DFT results

| Crystal | Space group | Method | Remark | Magnetic moment [μB/atom] |
|---|---|---|---|---|
| triclinic Zr2Si2Te4Se3 | P-1 | r2SCAN+rVV10 | - | 0.0 |
| C15 CaPt2 | Fd-3m | DFT (r2SCAN) | - | 0.0 |
| Cd2GeSiAsP3 | P1 | DFT (r2SCAN) | - | 0.0 |
| rhombohedral PtRhO2 | R-3m | DFT (r2SCAN) | - | 0.0 |
| hexagonal Ba3In2Sn2Cl2 | P6_3/mmc | r2SCAN+rVV10 | - | 0.0 |
| hexagonal Rb3GdSc2O6 | P6_3/mcm | DFT (r2SCAN) | the magnetic order is undecided | 0.6 |
| cubic CoGaSn | F-43m | DFT (r2SCAN) | - | 0.0 |
| cubic Mg6GeSe8 | Fm-3m | r2SCAN+rVV10 | - | 0.0 |